| Crystal | Space group | Case | Theory | Density of states within about 0.4 eV of the Fermi level [states/eV per atom] |
|---|---|---|---|---|
| Al₂Mo₃Ti₃ | #155 | neutral titanium on the aluminum site, 32-atom cell | r2SCAN meta-GGA | 1.012 |